Calculated properties

compound	space group	system	measured	method	remark	result
Ca4MgAg5	P4/mmm	Sc substituting for Ca (8-fold site), 1 in 16	-	r2SCAN+SOC	doubtful: it includes the strain energy of another functional's geometry	substitution energy 0.1 eV
Sr2ZnSb2	Cmc2_1	-	-	DFT-LDA	doubtful: it includes the strain energy of another functional's geometry	formation enthalpy -0.8 eV atom⁻¹
K2H2FeOF5	C2/c	-	-	DFT-LDA	-	largest local spin magnetic moment μ_spin 4.262 μ_B
ZnAlPS	R3m	(11-20) surface, 17.2 Å film	-	HSE06 hybrid DFT	-	E_vac − E_CBM 3.6 eV
Mg3N2	Ia-3	-	formation enthalpy = -461 kJ/mol (cubic)	PET-OMAD-S+D3(BJ) (machine-learned potential)	-	formation enthalpy -0.9 eV atom⁻¹
ordered TiTa1.5Nb0.5Mo5	Pmmm	-	-	r2SCAN meta-GGA	-	cell volume per atom 16 A^3/atom
Pb2AlTaO6	Fm-3m	-	-	HSEsol	-	calculated width of the largest electronic gap close to EF 3.639 eV; calculated energy of the lowest unoccupied state relative to the highest occupied state 3.639 eV
CuMnGaS3	P1	neutral S-site vacancy (V_{S}) (next to 1 Cu, 1 Ga and 2 Mn), simulation box of 36 atoms	-	PBEsol+DMFT	-	maximum dynamically screened moment of a d shell in the paramagnetic state 4.758 μ_B; largest instantaneous d-shell magnetic moment 4.785 μ_B
Cd3Ga2GeO8	Cm	neutral O-site vacancy (V_{O}) (site 2 of 8), simulation box of 28 atoms	-	DD-r2SCANH	-	calculated width of the largest electronic gap close to EF 1.976 eV; calculated energy of the lowest unoccupied state relative to the highest occupied state 1.976 eV
LaYInGa	P4mm	-	-	r2SCAN+SOC	-	cell volume per atom 27 A^3/atom
ScZr2In3	Cmmm	(100) facet, d_slab = 8.8 Å	-	r2SCAN meta-GGA	-	surface energy per unit area 1.2 J m-2
Gd2S3-type Sc2O3	Pnma	(100) surface, 5.6 Å film	-	DFT-LDA	-	ionization potential 6.9 eV